DFT results

Ca4Hf3O10 in the Ruddlesden-Popper structure, unstressed by r²SCAN+rVV10 (remark: not checked against measurements; the Ruddlesden-Popper cell can't hold tilts that may lower it) → energy relative to 3 perovskite CaHfO3 + 1 rock-salt CaO 350.7 meV per formula unit